DFT results

crystal, space group, case, functional, remark, result
CsPb₂₆HSe₂₆, Fm3̄m, -, r2SCAN, -, shear modulus of elasticity 22 GPa; E 57 GPa
DyTm₂Ru₂GaGe₂, Cmcm, -, r2SCAN, 4f moments left out, net spin moment 0.0 μB/atom
SiSe₂, Ibam, -, HSE06+D3, -, net spin moment 0.0 μB/atom
orthorhombic BaGeO₃, -, -, an estimate of Ce³⁺'s light (r2SCAN+U ΔSCF and a learned potential's force constants), -, "estimated Stokes shift for trivalent cerium 0.44 eV; est. emission FWHM per band (Ce³⁺ doublet, 300 K) 264 meV"
Ti₁₃O₁₅ (titanium oxide), Pm3̄n, -, r2SCAN, -, compression modulus 219 GPa
intermetallic Ni₄RhGaAl₄, R3m, -, HSE06+D3, -, average volume per atom 12 Å³/atom
AgCd₃₀CmTe₂₄S₈, Cm, -, HSE06, -, calculated band-gap energy 1.3 eV
Sr₂CaF₆ (strontium calcium fluoride), I4/mmm, -, r2SCAN+rVV10, -, mass density 4.04 g cm⁻³; formation energy with respect to competing phases 14 meV per atom; cohesive energy (E_coh) 5.54 eV atom⁻¹
Mg8Cd8Zn15SiTe32, P-4, -, HSEsol, -, calculated electronic band gap E_g with SOC included 1.13 eV; mass density 5.20 g cm⁻³; formation energy with respect to competing phases 43 meV per atom
cubic SnWO₄, -, -, "r2SCAN, with faces that a learned potential relaxed and DFT didn't", -, formation energy of a 5 nm nanoparticle from MLIP-relaxed slabs (no DFT relaxation) -1.950 eV atom⁻¹
BaZrTi₅O₃N₅, I4/mmm, -, r2SCAN, -, ΔE_f -2.4 eV atom⁻¹
AcNi₂Sb₂ (actinium nickel antimonide), P4/nmm, "(103) slab, no spin", r2SCAN, -, vacuum work function 3.8 eV